First-principles data

With PBEsol on HSE06 geometries, we obtain for a Li_Al-Ti_Al pair in wurtzite AlN [P6_3mc, No. 186] (charge +1, spin 1, about C1 symmetry, nucleus: Al with 4 N at 1.87 to 1.90 Å, 3.18 Å from the atom with the most spin) (remark: the ground state is unsure) a quadrupole coupling constant CQ(²⁷Al) of 3.94 MHz and an atomic spin population (Voronoi partitioning) of 0.001 electrons.